According to ωB97M-V/SMD//B3LYP-D4 with no outer waters, [Mo(C$_{6}$H$_{6}$O$_{7}$)(OH)$_{2}$(H$_{2}$O)](aq) (distorted octahedral, triplet, ligand bound by 1 alcohol OH and 2 carboxyl O, protonated at carboxyl O and coordinated alcohol O; ligand, in any protonation state: citrate) has an intrinsic atomic orbital charge on Mo of 1.71 e, an intrinsic atomic orbital charge on the citrate ligand of -1.14 e, a mean intrinsic atomic orbital charge per hydroxide ligand of -0.39 e, an intrinsic atomic orbital charge on the water ligand of 0.20 e, an intrinsic atomic orbital charge on the most positive H of 0.447 e and a spin population on Mo of 1.87.